compound & space group & theory & remark & result \\
\hline
Zn3Se2S & Cc & r2SCAN & - & volume 22 Å3/atom \\
fcc Cu (111)/orthorhombic Ca2SnO4 (010) & - & r2SCAN+rVV10 & this method failed a lab check: work of separation & interface separation energy 1.47 J m⁻² \\
film of bct In (110) on sillenite-type Bi12SiO20 (100) & - & r2SCAN+rVV10 with HSE06 band edges & this method failed a lab check: a barrier's change between two metals on one substrate & Schottky barrier height for electrons 1.02 eV; Schottky barrier height for holes 2.35 eV \\
cubic ZnTe (111)A/trigonal SrMg2As2 (0001) junction, fit 4 & - & r2SCAN+rVV10 with HSE06 band edges & - & ΔE_v (film relative to the substrate) -0.0266 eV; ΔE_c (film relative to the substrate) 0.149 eV \\
CdI2 on PtTeS & - & r2SCAN+rVV10 with HSE06 band edges & this method failed a lab check: barrier for holes & ΔE_v (bottom layer relative to the top layer) 0.246 eV \\
Fm-3m Pb(100) on R-3m MgCN2(01-12) & - & r2SCAN+rVV10 & - & shortest nearest-neighbour distance across the interface 3.01 Å; dipole potential step across the interface 0.329 eV \\
I41/amd TiO2(112) on Cmc21 ZrGeTe4(010) & - & r2SCAN+rVV10 & - & interface separation energy 0.194 J m⁻²; shortest nearest-neighbour distance across the interface 3.06 Å; dipole potential step across the interface 0.723 eV \\
tetragonal CdZnTe2 (100) [zincblende (110)]/rosiaite-type PbSb2O6 (10-11) & - & r2SCAN+rVV10 & - & interface separation energy 0.466 J m⁻²; shortest nearest-neighbour distance across the interface 2.19 Å; dipole potential step across the interface -0.206 eV \\